First-principles data

With r²SCAN, we obtain for the (210) surface plane of cubic Al16Fe7Ti6 (No. 225) a surface energy per unit area of 2.0 J/m². With r²SCAN, we obtain for the (11-23) surface of Sr2Mg7 (R-3m) a surface energy per unit area of 0.7 J/m². With r²SCAN, we obtain for the (120) surface plane of orthorhombic ZnBa2As2 (No. 72) a surface energy per unit area of 0.5 J/m². With r²SCAN, we obtain for the (001) surface plane of tetragonal WTa4GeB2 (No. 140) a surface energy per unit area of 2.7 J/m². With r²SCAN, we obtain for the (110) surface plane of monoclinic NiMg11Y (No. 12) (spin polarization neglected) a surface energy per unit area of 0.8 J/m². With r²SCAN, we obtain for the (33-1) surface of Mg2CdTe3 (Cc) a surface energy per unit area of 0.3 J/m². With r²SCAN, we obtain for the (130) surface of Zr3OsO (Cmcm) a surface energy per unit area of 1.8 J/m². Calculations on the (101) surface plane of tetragonal Pt2ZrSi2 (No. 139) with r²SCAN (remark: perhaps lowered by a distortion) yield a surface energy per unit area of 1.3 J/m². With r²SCAN, we obtain for the (100) surface plane of tetragonal Ir4SrGe6 (No. 121) a surface energy per unit area of 1.2 J/m². Calculations on the (20-1) surface plane of monoclinic Cu(CO)(HSO4) (No. 14) with r2SCAN+rVV10 yield a surface energy per unit area of 0.2 J/m². With r²SCAN, we obtain for the (110) surface plane of cubic Os2Zr4N (No. 227) a surface energy per unit area of 2.2 J/m². Calculations on the (114) surface of Er3Cu4Ge4 (Immm) with r²SCAN yield a surface energy per unit area of 1.4 J/m². With r2SCAN+U, we obtain for the (110) surface of Li4Fe3Cr3Nb2O16 (Cm) a surface energy per unit area of 0.9 J/m². Calculations on the (10-1) surface of NiTeO4 (P21/c) with r2SCAN+U yield a surface energy per unit area of 1.1 J/m². With r²SCAN, we obtain for the (121) surface plane of orthorhombic RuCaO4 (No. 60) a surface energy per unit area of 0.6 J/m². Calculations on the (0001) surface of Rh2PtSn4 (R-3m) with r²SCAN yield a surface energy per unit area of 0.8 J/m².